Simulation summary

compound; space group; system; theory; remark; result
cubic TiN; Fm3̄m, No. 225; freestanding 0.75 nm thick membrane with (110) surface orientation, made, 5 ML thick; PBEsol on rescaled r2SCAN geometries; -; DOS at EF 0.483 states/(eV atom)
cubic RuSi; Pm3̄m, No. 221; randomly located ruthenium vacancy defects (V_Ru), c = 6.1/100 per lattice site, or 12% relative to Ru sites only; r2SCAN on PBEsol geometries; -; DOS at EF 0.21 states/(eV atom)
tetragonal MoSi₂; I4/mmm, No. 139; freestanding nanowire (growth direction [100], diameter 1.26 nm), Mo₁₀Si₂₀ per period, 30 atoms in total; PBEsol + non-self-consistent spin-orbit coupling on rescaled r2SCAN geometries; -; DOS at EF 0.394 states/(eV atom)
hexagonal MoP; P6̄m2, No. 187; freestanding 0.65 nm thick membrane with (112̄0) surface orientation, made, 4 ML thick; r2SCAN; -; DOS at EF 0.580 states/(eV atom)
cubic W; Im3̄m, No. 229; random distribution of Si on the W sublattice, concentration of 6.0 per 100 host sites; LDA on PBEsol geometries; -; DOS at EF 0.43 states/(eV atom)
cubic Al₃Sc; Pm3̄m, No. 221; randomly located carbon interstitial defects (C_i), concentration of 2.9 per 100 host sites; PBEsol; -; DOS at EF 0.33 states/(eV atom)
Mo₈₀C₂₀ as a non-crystalline solid; -; melt-and-quench method; LDA on PBEsol geometries; a learned potential made the glass; DOS at EF 0.69 states/(eV atom)
cubic Ta; Im3̄m, No. 229; random distribution of Al on the Ta sublattice, concentration of 3.0 per 100 host sites; r2SCAN on PBEsol geometries; -; DOS at EF 1.1 states/(eV atom)
tetragonal NbP; I4₁md, No. 109; freestanding nanowire (growth direction [100], diameter 0.99 nm), Nb₈P₈ per period, 16 atoms in total; RPBE on rescaled r2SCAN geometries; another spin state competes; DOS at EF 0.707 states/(eV atom)
cubic Cu; Fm3̄m, No. 225; freestanding 0.62 nm thick membrane with (111) surface orientation, made, 3 atomic planes, ordered array of 9 F adatoms per nm² on the upper surface; RPBE on rescaled r2SCAN geometries; -; density of states at the Fermi energy per conductor atom 0.314 states/(eV atom)
CoAl; Pm-3m; free-standing 1.87 nm thick (111) film, 23 atomic layers, both faces Al-terminated; RPBE on rescaled PBEsol geometries; -; DOS at EF 0.421 states/(eV atom)
NbSi2; P6222; free-standing 0.84 nm diameter [2-1-10] nanowire, 18 atoms per repeat, as Nb6Si12; RPBE on rescaled r2SCAN geometries; partly reconstructed from the ideal cut; DOS at EF 0.400 states/(eV atom)
cubic NiSi₂; Fm3̄m, No. 225; freestanding 1.55 nm thick membrane with (111) surface orientation, made, 15-atomic-layer slab, Si-terminated on both sides, unrelaxed spacing of 0.78 Å to the subsurface Ni layer; RPBE on rescaled r2SCAN geometries; -; DOS at EF 0.314 states/(eV atom)
cubic CoSi₂; Fm3̄m, No. 225; random distribution of C on the Si sublattice, c = 5.8/100 per lattice site, or 9% relative to Si sites only; LDA on PBEsol geometries; "many defects may have changed form on relaxing; not fully relaxed"; DOS at EF 0.29 states/(eV atom)
cubic Mo; Im3̄m, No. 229; freestanding 0.91 nm thick membrane with (111) surface orientation, made, 10 ML thick; PBEsol on rescaled r2SCAN geometries; -; DOS at EF 0.788 states/(eV atom)
cubic HfN; Fm3̄m, No. 225; random distribution of Ti on the Hf sublattice, c = 12.0/100 per lattice site, or 24% relative to Hf sites only; LDA on PBEsol geometries; -; DOS at EF 0.34 states/(eV atom)
cubic Au; Fm3̄m, No. 225; freestanding 0.48 nm thick membrane with (111) surface orientation, made, 2 ML thick; r2SCAN; -; DOS at EF 0.297 states/(eV atom)
cubic ScAl; Pm3̄m, No. 221; randomly located scandium vacancy defects (V_Sc), c = 6.1/100 per lattice site, or 12% relative to Sc sites only; r2SCAN on PBEsol geometries; -; DOS at EF 0.48 states/(eV atom)
Cu₆₅N₃₅ as a non-crystalline solid; -; melt-and-quench method; PBEsol; "some light atoms bonded to each other; partly a metal with trapped N2 molecules; its elements have begun to separate, so it may depend on the cell's size; not fully relaxed; a learned potential made the glass"; DOS at EF 0.21 states/(eV atom)
hexagonal TaN; P6̄m2, No. 187; random distribution of C on the N sublattice, c = 2.9/100 per lattice site, or 6% relative to N sites only; LDA on PBEsol geometries; -; DOS at EF 0.20 states/(eV atom)
cubic Mo₃Si; Pm3̄n, No. 223; random distribution of Si on the Mo sublattice, c = 6.2/100 per lattice site, or 8% relative to Mo sites only; PBEsol; -; DOS at EF 0.53 states/(eV atom)
cubic Rh; Fm3̄m, No. 225; freestanding 0.95 nm thick membrane with (100) surface orientation, made, 5 ML thick; r2SCAN; -; DOS at EF 1.30 states/(eV atom)
cubic IrAl; Pm3̄m, No. 221; freestanding nanowire (growth direction [110], diameter 1.84 nm), Al₄₂Ir₄₂ per period, 84 atoms in total; RPBE on rescaled r2SCAN geometries; -; DOS at EF 0.361 states/(eV atom)
hexagonal WC; P6̄m2, No. 187; freestanding nanowire (growth direction [0001], diameter 1.06 nm), W₁₂C₁₂ per period, 24 atoms in total; r2SCAN; "magnetic here, unlike the bulk, perhaps spuriously; functionals differ widely on its moments"; DOS at EF 0.626 states/(eV atom)